First-principles data

PtU [Cmcm, No. 63] / LDA (remark: doubtful: this method may have relaxed the cell to another structure than the given one) / maximum spin magnetic moment on a single atom: 0.414 Bohr magnetons
AuEuAs(11-20) slab [P63/mmc, No. 194], 4.4 Å slab / HSE06 / maximum spin magnetic moment on a single atom: 6.941 Bohr magnetons